Q: What does r²SCAN give for Ca1 Te5 Ti2 [P2/c]?
A: The volume per atom is 31.7 Å³ per atom.

Task: estimate the r²SCAN+U+rVV10 result for N2 O7 V1 [P$\bar{1}$].
Answer: volume per atom 13.5 Å³ per atom

Task: estimate the r²SCAN result for Li2 N5 Ti2 V1 [Cm].
Answer: volume per atom 9.2 Å³ per atom

Q: What does r²SCAN give for Al1 La1 Mn3 N4 [C2/m]?
A: The volume per atom is 12.0 Å³ per atom.

Q: What does r²SCAN give for Co4 Ge1 Si1 [Pmn2$_{1}$]?
A: The volume per atom is 10.9 Å³ per atom.

Task: estimate the r²SCAN result for Mn2RhCu3 [P4/mmm].
Answer: volume per atom 12.8 Å³ per atom

Q: What does r²SCAN give for Ag2NbO3 [Pma2]?
A: The volume per atom is 14.7 Å³ per atom.

Q: What does r²SCAN give for Ca2 P1 Y1 [Ibam]?
A: The volume per atom is 33.5 Å³ per atom.